Calculated properties

Formula & Space group & System & Theory & Remark & Result \\
\hline
Ga-Zn-O in the amorphous phase (Ga:Zn at. ratio 1:1) & - & O atom (of a hydroxyl; neighbours Ga at 1.87 Å (which has 4 O), Zn at 2.00 Å (4 O); H at 0.966 Å; 0.97 Å from the defect) at interstitial H (charge +1; as a hydroxyl; nearest metals Ga at 2.4 Å, Zn at 2.6 Å, Ga at 3.2 Å, Zn at 3.4 Å and Zn at 3.6 Å) & DFT-r2SCAN & such values missed their lab check; a learned potential made the glass; includes a lasting rearrangement of the glass; the sign means little, as η is near 1 & quadrupole coupling C_Q of ¹⁷O 7.09 MHz; field-gradient asymmetry η 0.90 \\
gaseous Rh(acac) & - & name: (acetylacetonato)rhodium & binary-encounter-Bethe (BEB) theory on G0W0 levels//ωB97X-D3(BJ) & not checked against measurements; a ground state's spin is unsure; spin-contaminated & electron-impact ionization rate coefficient (Maxwellian electrons, kT = 2 eV) 1.6e-15 m³/s; electron-impact ionization rate coefficient (Maxwellian electrons, kT = 3 eV) 9.1e-15 m³/s; electron-impact ionization rate coefficient (Maxwellian electrons, kT = 5 eV) 4.4e-14 m³/s; electron-impact ionization rate coefficient (Maxwellian electrons, kT = 10 eV) 1.9e-13 m³/s \\
amorphous In-Ga-Zn oxide (In:Ga:Zn = 5:1:6) & - & O atom (bonded to 2 In and 1 Zn; to 3 In and 1 Zn without the defect; 2.70 Å from the defect) at an O vacancy (charge +2; the missing O was bonded to 2 In and 2 Zn; nearest metals Zn at 2.1 Å, In at 2.2 Å, In at 2.3 Å, Zn at 2.4 Å and Zn at 3.2 Å) & DFT-r2SCAN & such values missed their lab check; a learned potential made the glass & quadrupole coupling C_Q of ¹⁷O 4.32 MHz; field-gradient asymmetry η 0.34 \\
pre-reaction complex of the gas-phase oxidative addition CoH(PF3)3 + SiH2Cl2 → CoH2(SiHCl2)(PF3)3 & - & multiplicity: singlet & ωB97X-D3(BJ) & - & entropy at 298 K and 1 bar relative to the separated reactants -179.3 J/(mol K); Co-Cl distance (additional bond between the two reactants) 2.38 Å; Co-Cl Mayer bond order (additional bond between the two reactants) 0.36; total Hirshfeld charge on the first reactant's atoms -0.21 e \\
In-Zn-O in the amorphous phase (In:Zn at. ratio 1:2) & - & In atom (bonded to 5 O; 3.14 Å from the defect) at interstitial H (charge -1; as a hydroxyl; nearest metals Zn at 2.4 Å, Zn at 2.5 Å, In at 2.9 Å, Zn at 3.0 Å and In at 3.1 Å) & HSE06 on r2SCAN geometries & such values missed their lab check, which had only other elements; a learned potential made the glass; it may ionize in a larger cell; metals trap two of the electrons, and in HSE06 such forms are almost never as stable as charge +1; includes a lasting rearrangement of the glass & quadrupole coupling C_Q of ¹¹⁵In 257 MHz \\
low-density a-InGaZnO4 model with ρ = 5.24 g·cm⁻³ & - & Ga atom (with a share of the trapped electrons; neighbours O at 1.86, 1.88 and 1.89 Å; nearest metal Zn at 2.59 Å; 1.56 Å from the defect) at an O vacancy with one H 2.4 Å away (charge -1; as H on metal; the missing O was bonded to 1 Ga and 2 Zn; the metals nearest to the vacant site are Zn at 1.5 Å, Ga at 1.6 Å, Zn at 1.6 Å, Zn at 3.5 Å and Ga at 3.6 Å) & DFT-r2SCAN & not checked against measurements; a learned potential made the glass; metals trap two of the electrons, and in HSE06 such forms are almost never as stable as charge +1; without the cell's charged background, about 0.2 eV higher per unit of positive charge; with the core hole its sign may differ & initial-state Ga 1s binding-energy shift (relative to its element's mean in the defect-free film) -0.44 eV; initial-state Ga 1s binding-energy shift (relative to the same atom without the defect) 0.30 eV \\
N vacancy near the interface of SiO2 on Si3N4 (model 2) & - & 4.9 Å from interface 2 in a-Si3N4, coordinated by 3 Si & DFT-HSE06 & one site in one model; a metastable level; the glass itself may hold the carrier; the carrier is trapped on other atoms nearby; its rebonding leaves an atom further out short of a bond; this method missed its lab check; includes rebonding & vertical level above valence band of amorphous Si3N4 (charge +2 to +1) 3.58 eV; relaxation energy after the vertical transition (charge +2 to +1) 2.66 eV; vertical level above valence band of amorphous Si3N4 (charge +1 to +2) -0.89 eV; relaxation energy after the vertical transition (charge +1 to +2) 1.82 eV; mass-weighted displacement ΔQ between the charge states (+2/+1) 15.5 amu^½ Å \\
Si0.5Ge0.5(100) (2×1) reconstruction with one Cl on each atom of the dimers & - & etch step (*Ge)(*Si)SiCl2 + HCl(g) → (*Si)SiCl3 + *GeH (HCl breaking the Si-Ge back bond; once the site has reacted with 1 Cl2), simulation cell with a 1.22 nm² cross-section parallel to the surface & r2SCAN+rVV10 & includes the strain of a crowded layer; one random arrangement of the alloy; other bonds change too & zero-point correction to the activation barrier (from the adsorbed state) -0.09 eV; zero-point correction to the transition-state energy (relative to the separated reactants) -0.06 eV \\
ferroelectric orthorhombic hafnium(IV) oxide & - & substitutional titanium impurity at the hafnium site complexed with interstitial hydrogen, charge 0, spin 1/2, about C1 symmetry, nucleus: O with 1 Ti at 2.09 Å and 3 Hf at 2.11 to 2.21 Å, 2.09 Å from the atom with the most spin & DFT-HSE06 & the electron may be partly the host's own & principal ¹⁷O hyperfine value (smallest in size) -0.67 MHz; principal ¹⁷O hyperfine value (middle in size) 3.74 MHz; principal ¹⁷O hyperfine value (largest in size) 4.55 MHz; core-polarization part of the isotropic ¹⁷O hyperfine coupling -0.38 MHz \\
2H-MoS2 (P63/mmc) with Re on 3.12% of the Mo sites (5.8×10²⁰ cm⁻³) & - & bulk layered crystal, periodic array of neutral dopants, at the undoped r2SCAN+rVV10 lattice, no spin-orbit coupling & LAK on r2SCAN+rVV10 geometries & the same calculation in HSE06 missed its lab check; the sampled k-points may miss some valleys & optical effective mass (undoped host with as many electrons in jellium) 0.714 m_e; unscreened plasma energy (undoped host with as many electrons in jellium) 1.05 eV \\
mono-H-terminated Si(100)-(2×1) (one H bonded to each dimer atom) following adsorption of 5.1 HF per nm² & - & simulation cell with a 1.18 nm² cross-section parallel to the surface & r2SCAN+rVV10 & a rebuilt layer, which a real surface needn't reach & mean Bader charge before the modification (lifted surface Si bonded to 3 F of the added atoms) 0.68 e; mean Bader charge after the modification (lifted surface Si bonded to 3 F of the added atoms) 2.12 e; mean length of the intact back bonds to Si before the modification (lifted surface Si bonded to 3 F of the added atoms) 2.408 Å; mean length of the intact back bonds to Si after the modification (lifted surface Si bonded to 3 F of the added atoms) 2.326 Å \\
hafnium zirconate (HfZrO4) & Pc & substitutional fluorine impurity at the oxygen site complexed with a substitutional scandium impurity at the hafnium site, polar o-phase, (001) planes stacked Hf/Zr/Hf/Zr, q = 0, O site with 2 × d(Hf–O) of 2.04–2.13 Å and 1 × d(Zr–O) of 2.17 Å & DFT-r2SCAN & such values missed their lab check, which had only other elements & initial-state Zr 3d binding-energy shift from the perfect crystal (one atom 3.0 Å from the defect's centre) 0.14 eV \\
NH2/H-terminated GaN(10-10) (NH2 on every top Ga, H on every top N) with 4.1 NH2 nm⁻² exchanged for Br & - & simulation cell with a 0.99 nm² cross-section parallel to the surface & r2SCAN+rVV10 & from a provisional projection & mean Br-Ga ICOHP (added Br bonded to 1 Ga) -5.76 eV; mean Br-Ga bond order ICOBI (added Br bonded to 1 Ga) 0.79 \\
the aqueous cleavage of the Si-N bond of Si(NH2)3-NH2 (a cluster model of silicon nitride) by HF2⁻ & - & 2 further explicit waters, etchant at 1 mol/L, associative path & ωB97M-V/C-PCM//B3LYP-D4 & this method missed its lab check; the change with temperature is unreliable; ωB97M-V's Si-N barriers are far below those from measured etch rates & log10 of the Eyring rate per bond in s⁻¹ (80 °C, 1 mol/L of etchant) 3.4 \\
beta-Ga2O3 & C2/m & Nb on Ga's site, on the Ga site with 6 O neighbours at a mean 2.00 Å, net spin 0 μB at charge +2 and 1 μB at charge +1 & DFT-r2SCAN & from an extrapolated curve; such barriers missed their lab check, and real ones can be far lower & classical capture barrier from the configuration-coordinate curves (electron capture at charge +2) 0.02 eV; Marcus capture barrier (electron capture at charge +2) 0.02 eV \\
elementary step NiCl2* → NiCl* + Cl* on NiAl(110) (Al/Ni termination, Ni precoverage 22.4 nm⁻²) & - & 0.94 nm² of surface per periodic cell & harmonic transition-state theory on RPBE//rev-vdW-DF2 & the surface itself rearranges; the layer rearranges into a higher form than its reference, and a lower one may exist; an adsorbed state may be short-lived; the layer rearranges into a lower form than its reference; the saddle has no imaginary mode on a rigid slab; the program warned about an electronic state; the saddle is mainly another motion than the bond's breaking & log10 of the backward rate constant in s⁻¹ (300 °C, per site at unit coverages) 0.5 \\
superlattice of alternating (100) layers of anatase TiO2 and SiO2 & - & 2 and 2 cation planes in turn, stress-free, space group P2/m, the ideal anatase cell's axes, single domain at 0 K and fixed strain & r2SCAN+rVV10 with PBEsol's Born charges and ε∞ & this method missed its lab check & mean static permittivity 16.6; static permittivity normal to the layers 11.7; static permittivity along a 11.6; static permittivity along b 24.4; static permittivity along c 13.8 \\
oxygen interstitial (O_i) in the vicinity of the SiO2–4H-SiC(11-20) interface & - & 3.5 Å from interface 1 on the a-SiO2 side, q = +1: 1 O + 1 Si neighbours, q = -2: 2 Si neighbours & DFT-HSE06 & one site in one model & net spin moment (charge state +1) 1 μB; length of the O atom's shortest bond, to O (charge state +1) 1.328 Å; intrinsic atomic orbital (IAO) charge of the O atom (charge state +1) -0.36 e; largest Hirshfeld spin of one atom, on O (charge state +1) 0.70 μB \\
the second transition state in the aqueous oxidation of the In-Sb bond of InCl2(H2O)-SbH2 (a cluster model of InSb) by H2O2 & - & 3 further explicit waters, etchant at 1 mol/L, multistep oxidation; at this point: Sb-O forms, In-Sb breaks and O-O breaks & ωB97M-V/SMD//B3LYP-D4 & - & In-Sb Wiberg bond order (bond to the leaving group) 0.74; intrinsic atomic orbital charge on the central In 1.00 e; intrinsic atomic orbital charge on the leaving Sb 0.18 e \\
gaseous BMe(OH2) & - & name: aqua(methyl)boron & binary-encounter-Bethe (BEB) theory on G0W0 levels//ωB97X-D3(BJ) & this method missed its lab check & peak total electron-impact ionization cross section 7.93 Å² \\
amorphous In-Ga-Zn-O (In:Ga:Zn = 2:2:1) & - & O atom (neighbours Zn at 1.99 Å (which has 4 O), In at 2.12 Å (5 O), In at 2.21 Å (5 O), In at 2.25 Å (6 O)), undefected host, quenched structure no. 5, broadening width 1 eV, energies corrected to reproduce the experimental peak in ZnO & r2SCAN with a full core hole & not checked against measurements; a learned potential made the glass & peak cross-section of the O K-edge absorption (1st of 3 peaks) 0.98 Mb; peak cross-section of the O K-edge absorption (2nd of 3 peaks) 1.22 Mb; peak cross-section of the O K-edge absorption (3rd of 3 peaks) 0.51 Mb \\
bare AlN(000-1)-2×2 surface with Al adatoms & - & reaction NH2N(CH3)2(g) → NH2* + N(CH3)2* (dissociative adsorption; NH2 goes to the N rest atom and N(CH3)2 to the Al adatom) at an adatom and the nearest rest atom (bare Al and bare N), cell cross-section 1.00 nm² parallel to the surface & r2SCAN+rVV10 & this method missed its lab check on barriers; a state may be no true minimum & reverse barrier 1.56 eV \\
otherwise clean GaP(110) & - & reaction H* + H* → H2(g) (recombinative desorption) at two top atoms that face each other across a trough (Ga-H and P-H), 1.25 nm² cell & RPBE//r2SCAN+rVV10 & r2SCAN+rVV10 missed its lab check on barriers & activation barrier 0.70 eV \\
amorphous In-Ga oxide (In:Ga = 1:5) & - & O atom (neighbours Ga at 1.85 Å (which has 3 O), Ga at 1.92 Å (4 O), Ga at 2.05 Å (5 O); 2.36 Å from the defect) at an O vacancy holding one H (charge +1; as H on metal; the missing O was bonded to 3 Ga; nearest metals Ga at 1.7 Å, Ga at 2.1 Å, Ga at 2.2 Å, Ga at 3.4 Å and Ga at 3.6 Å) & HSE06 ΔSCF on r2SCAN geometries & not checked against measurements; a learned potential made the glass; the structure isn't a minimum in HSE06; without the cell's charged background, about 0.2 eV higher per unit of positive charge & core-level O 1s binding-energy shift (relative to its element's mean in the defect-free film) 0.36 eV \\